Computed values

According to r2SCAN+rVV10//rev-vdW-DF2, the reaction MoCl5* → MoCl4* + Cl* on Mo(110) precovered with 14.3 Zn per nm² (1.12 nm² cell) (remark: the same calculation in rev-vdW-DF2 missed its lab check on clean surfaces' barriers) has an activation energy from the adsorbed reactant of 0.26 eV and an apparent activation energy relative to the gas-phase reactant of -3.59 eV.

At the CCSD(T)-corrected RPA+rSE//r2SCAN+rVV10 level, aniline adsorbed on α-cristobalite SiO2(101) with 4.9 F per nm² (coverage 0.61 per nm², intact) (remark: not checked against measurements) shows an E_slab+ads − E_slab − E_ads,free of -0.41 eV.